Simulation summary

We ran r²SCAN on TlLa2SbO7 in Imma, orthorhombic and found that its average electron effective mass is 0.41 m_e.